| formula | case | method | remark | log10 of the high-pressure rate constant in s⁻¹ (200 °C) | log10 of the high-pressure rate constant in s⁻¹ (300 °C) | log10 of the high-pressure rate constant in s⁻¹ (400 °C) |
|---|---|---|---|---|---|---|
| the gas-phase reaction Hf(NHiPr)(NMe2)3 → HfH(NMe2)3 + HN=CMe2 | - | transition-state theory on PBE0-D3(BJ) | not checked against measurements; the saddle lies below the separated products | -4.4 | -1.4 | 0.8 |
| gas-phase reaction GeCl3(StBu) → GeCl3(SH) + Me2C=CH2 | - | transition-state theory on CCSD(T)//PBE0-D3(BJ) | not checked against measurements | -7.3 | -3.6 | -0.9 |
| the gas-phase reaction Sc(vinyl)3 → ScH(vinyl)2 + C2H2 | - | transition-state theory on r²SCAN-D4//PBE0-D3(BJ) | not checked against measurements; the saddle lies below the separated products | -6.0 | -2.0 | 0.9 |
| the gas-phase reaction AlH3 → AlH + H2 | - | transition-state theory on ωB97M(2)//PBE0-D3(BJ) | not checked against measurements | -17.3 | -11.7 | -7.9 |
| gas-phase reaction Zn(iPr)2 → ZnH(iPr) + propene | - | transition-state theory on ωB97M-V//PBE0-D3(BJ) | not checked against measurements | -7.6 | -3.9 | -1.3 |
| the gas-phase reaction B(nBu)Cl2 → BHCl2 + C4H8 | C4H8: 1-butene | transition-state theory on r²SCAN-D4//PBE0-D3(BJ) | not checked against measurements | -3.9 | -0.9 | 1.2 |
| gas-phase reaction TeH(OtBu) → TeH(OH) + Me2C=CH2 | - | transition-state theory on CCSD(T)//PBE0-D3(BJ) | not checked against measurements | -11.4 | -7.0 | -3.8 |
| the gas-phase reaction ZnH(NHtBu) → ZnH(NH2) + Me2C=CH2 | - | transition-state theory on ωB97M(2)//PBE0-D3(BJ) | not checked against measurements | -17.7 | -12.2 | -8.4 |
| the gas-phase reaction InH2(OiPr) → InH2(OH) + propene | - | transition-state theory on r²SCAN-D4//PBE0-D3(BJ) | not checked against measurements | -12.5 | -7.9 | -4.6 |
| gas-phase reaction Sn(OiPr)4 → SnH(OiPr)3 + Me2CO | - | transition-state theory on ωB97M-V//PBE0-D3(BJ) | not checked against measurements | -6.2 | -2.5 | 0.0 |
| the gas-phase reaction Se(NEt2)2 → Se(NHEt)(NEt2) + C2H4 | - | transition-state theory on PBE0-D3(BJ) | not checked against measurements | -15.1 | -10.1 | -6.6 |
| gas-phase reaction Ga(vinyl)Cl2 → GaHCl2 + C2H2 | - | transition-state theory on r²SCAN-D4//PBE0-D3(BJ) | not checked against measurements | -14.0 | -9.2 | -5.8 |
| the gas-phase reaction ZrCl3(OEt) → ZrCl3(OH) + C2H4 | - | transition-state theory on ωB97M(2)//PBE0-D3(BJ) | not checked against measurements | -14.2 | -9.3 | -5.8 |
| gas-phase reaction SiH3(OtBu) → SiH3(OH) + Me2C=CH2 | - | transition-state theory on CCSD(T)//PBE0-D3(BJ) | not checked against measurements | -13.1 | -8.4 | -5.1 |
| gas-phase reaction SiCl3(StBu) → SiCl3(SH) + Me2C=CH2 | - | transition-state theory on r²SCAN-D4//PBE0-D3(BJ) | not checked against measurements | -3.1 | -0.1 | 2.1 |
| gas-phase reaction TiCl3(NHiPr) → TiHCl3 + HN=CMe2 | - | transition-state theory on PBE0-D3(BJ) | not checked against measurements; the saddle lies below the separated products | -6.4 | -2.9 | -0.5 |
| gas-phase reaction ReO3Et → ReO3H + C2H4 | - | transition-state theory on r²SCAN-D4//PBE0-D3(BJ) | not checked against measurements | -14.5 | -9.8 | -6.4 |
| gas-phase reaction GeMe3(OMe) → GeHMe3 + HCHO | - | transition-state theory on CCSD(T)//PBE0-D3(BJ) | not checked against measurements | -17.7 | -12.4 | -8.6 |
| gas-phase reaction SiMe3(O2CH) → SiHMe3 + CO2 | - | transition-state theory on PBE0-D3(BJ) | not checked against measurements | -11.5 | -7.2 | -4.2 |
| gas-phase reaction InH2(SH) → InH + H2S | - | transition-state theory on ωB97M(2)//PBE0-D3(BJ) | not checked against measurements | -9.4 | -5.4 | -2.5 |
| gas-phase reaction Ge(iPr)4 → GeH(iPr)3 + propene | - | transition-state theory on CCSD(T)//PBE0-D3(BJ) | not checked against measurements | -28.5 | -21.0 | -15.7 |
| gas-phase reaction ZrCl3(NEt2) → ZrCl3(NHEt) + C2H4 | - | transition-state theory on CCSD(T)//PBE0-D3(BJ) | not checked against measurements | -20.3 | -14.3 | -10.1 |
| gas-phase reaction GaH2(NEtMe) → GaH3 + MeN=CHMe | - | transition-state theory on PBE0-D3(BJ) | not checked against measurements | -2.9 | -0.1 | 1.8 |
| gas-phase reaction PH2(OiPr) → PH3 + Me2CO | - | transition-state theory on ωB97M-V//PBE0-D3(BJ) | not checked against measurements | -21.0 | -15.0 | -10.8 |
| gas-phase reaction ZrCl3(NHMe) → ZrHCl3 + HN=CH2 | - | transition-state theory on PBE0-D3(BJ) | not checked against measurements; the saddle lies below the separated products | -9.9 | -5.0 | -2.2 |
| gas-phase reaction InH2(tBu) → InH3 + Me2C=CH2 | - | transition-state theory on r²SCAN-D4//PBE0-D3(BJ) | not checked against measurements | -2.4 | 0.3 | 2.1 |
| gas-phase reaction Zr(NiPr2)(OMe)3 → ZrH(OMe)3 + iPrN=CMe2 | - | transition-state theory on ωB97M(2)//PBE0-D3(BJ) | not checked against measurements; the saddle lies below the separated products | -5.4 | -2.2 | 0.0 |
| the gas-phase reaction Cd(NEtMe)2 → CdH(NEtMe) + MeN=CHMe | - | transition-state theory on PBE0-D3(BJ) | not checked against measurements | -5.7 | -2.4 | -0.1 |
| the gas-phase reaction InMe2(NEtMe) → InHMe2 + MeN=CHMe | - | transition-state theory on r²SCAN-D4//PBE0-D3(BJ) | not checked against measurements | -0.1 | 2.2 | 3.8 |
| the gas-phase reaction TiCpEt3 → TiCpHEt2 + C2H4 | - | transition-state theory on PBE0-D3(BJ) | not checked against measurements | -3.2 | -0.4 | 1.6 |
| gas-phase reaction Hf(NMe2)(OMe)3 → HfH(OMe)3 + MeN=CH2 | - | transition-state theory on r²SCAN-D4//PBE0-D3(BJ) | not checked against measurements; the saddle lies below the separated products | -6.6 | -3.3 | -0.9 |
| the gas-phase reaction SnMe3(OtBu) → SnMe3(OH) + Me2C=CH2 | - | transition-state theory on CCSD(T)//PBE0-D3(BJ) | not checked against measurements | -14.3 | -9.4 | -5.9 |